DFT results

normal spinel magnesium orthostannate | DFT-r2SCAN | density 4.88 g cm⁻³ | formation energy with respect to competing phases 37 meV atom⁻¹ | cohesive energy (E_coh) 5.05 eV per atom [expt.: density 4.74 g/cm³]
LiIn7Ge7O24(SO4) in P1, spin-restricted | DFT-r2SCAN | density 5.32 g cm⁻³ | cohesive energy (E_coh) 4.67 eV per atom
Cs2NaBiCl6 (cesium sodium bismuth chloride) in Fm-3m | r2SCAN+rVV10 | density 3.78 g cm⁻³ | formation energy with respect to competing phases -12 meV atom⁻¹ | cohesive energy (E_coh) 3.25 eV per atom
NaSc2HfTaN5 in Cm | DFT-r2SCAN | density 7.95 g cm⁻³ | formation energy with respect to competing phases 40 meV atom⁻¹ | cohesive energy (E_coh) 6.46 eV per atom | DOS(EF) 0.16 per eV per atom
Zr36SiO36 in Cm | DFT-PBEsol | density 6.95 g cm⁻³ | formation energy with respect to competing phases 71 meV atom⁻¹ | DOS(EF) 0.06 per eV per atom
W7HgTeSe in P4/nmm | r2SCAN+rVV10 | density 15.03 g cm⁻³ | formation energy with respect to competing phases 214 meV atom⁻¹ | cohesive energy (E_coh) 6.38 eV per atom | DOS(EF) 0.36 per eV per atom
Al2GeSe in R-3m | DFT-r2SCAN | density 3.46 g cm⁻³ | cohesive energy (E_coh) 3.66 eV per atom | DOS(EF) 0.172 per eV per atom
Na2Mg2Zr8Cd3N4 in P3m1 | DFT-r2SCAN | density 5.50 g cm⁻³ | formation energy with respect to competing phases 55 meV atom⁻¹ | cohesive energy (E_coh) 4.72 eV per atom | DOS(EF) 0.36 per eV per atom
Mo2RuB2 in P4/mbm | DFT-r2SCAN | density 9.44 g cm⁻³ | formation energy with respect to competing phases 91 meV atom⁻¹ | cohesive energy (E_coh) 6.30 eV per atom | DOS(EF) 0.54 per eV per atom
NaCaP in P-62m | DFT-r2SCAN | density 2.30 g cm⁻³ | formation energy with respect to competing phases 27 meV atom⁻¹ | cohesive energy (E_coh) 3.15 eV per atom
FeSi-type osmium monosilicide in P213 | DFT-r2SCAN | density 13.46 g cm⁻³ | cohesive energy (E_coh) 6.77 eV per atom [expt.: density 13.71 g/cm³ (FeSi type)]
Mg3Pt in Pm-3m | DFT-r2SCAN | density 6.31 g cm⁻³ | formation energy with respect to competing phases 117 meV atom⁻¹ | cohesive energy (E_coh) 3.21 eV per atom | DOS(EF) 0.31 per eV per atom
ScGe2 (scandium digermanide) in Cmcm | DFT-r2SCAN | density 5.72 g cm⁻³ | cohesive energy (E_coh) 4.50 eV per atom | DOS(EF) 0.37 per eV per atom
HfTe4 in P4/nbm | r2SCAN+rVV10 | density 7.43 g cm⁻³ | formation energy with respect to competing phases 66 meV atom⁻¹ | cohesive energy (E_coh) 3.87 eV per atom
BaZnAlF7 in C2/c | DFT-r2SCAN | density 4.77 g cm⁻³ | formation energy with respect to competing phases 12 meV atom⁻¹ | cohesive energy (E_coh) 4.94 eV per atom
C15 TaCr2 | DFT-r2SCAN | density 11.56 g cm⁻³ | formation energy with respect to competing phases 60 meV atom⁻¹ | cohesive energy (E_coh) 4.92 eV per atom | DOS(EF) 0.82 per eV per atom [expt.: TaCr2 (C14, P63/mmc): density 11.2 g/cm³]